{"compound": "Mn at the Σ5 (310)[001] symmetric tilt grain boundary in fcc Ir", "system": "substituting for Ir 2.9 Å from the boundary plane, one solute atom per 0.94 nm²", "method": "r²SCAN", "remark": "this method missed its lab check", "E_seg vs. substitutional solute in bulk Ir (E_seg < 0: segregation favored) [eV]": 0.00}
{"compound": "phosphorus at the coincidence-lattice interface of iridium (111) with the nitrogen-terminated (111) face of TiN", "system": "one solute atom per 1.02 nm², matched at 16:13 surface cells, rotated by 13.9°, TiN strained by 0.8% and 0.8%", "method": "r²SCAN", "remark": "not checked against measurements; an idealized interface, with no sites tried inside the TiN", "impurity segregation energy from substitutional solution in bulk iridium, energetically most favourable site (negative if bound) [eV]": -2.63}
{"compound": "interfacial Th in the Ir(111)/Si3N4(0001) coincidence interface (beta polymorph of Si3N4)", "system": "one solute atom per 1.60 nm², matched at 25:3 surface cells, rotated by 30°, Si3N4 strained by 3.2% and 3.2%", "method": "RPBE", "remark": "not checked against measurements; an idealized interface, with no sites tried inside the Si3N4", "impurity segregation energy from substitutional solution in bulk iridium, energetically most favourable site (negative if bound) [eV]": -5.03}